formula	system	functional	remark	result
H-terminated Si(100)-(2×1) (one H per dimer atom)	band of the antisymmetric C-H stretch of CH2 bonded to C and Si (mixed with the antisymmetric C-H stretch of CH2 bonded to two C; one mode per cell) at the reacting site after the step Si-H* + Si(nPr)(OMe)3 → Si-Si(nPr)(OMe)2* + MeOH, supercell cross-section 1.2 nm²	r²SCAN+rVV10	not checked against measurements; this method's intensities are noisy on Si and Ge, and weak ones by twofold or more; the product may have lower forms	infrared intensity (per cell, field normal to the surface) 6.8 km/mol
amorphous SiO$_{2}$ slab bearing 4.1 OH per square nanometer of surface	band of the antisymmetric deformation of CH3 bonded to Si (6 modes per cell) at the reacting site after the step O-H* + SiMe3Cl → O-SiMe3* + HCl, supercell cross-section 1.5 nm²	PBEsol	not checked against measurements; one small patch, and a learned potential made the glass; the product may have lower forms; rough, from few k-points	infrared intensity (per cell, summed over both in-plane directions) 25 km/mol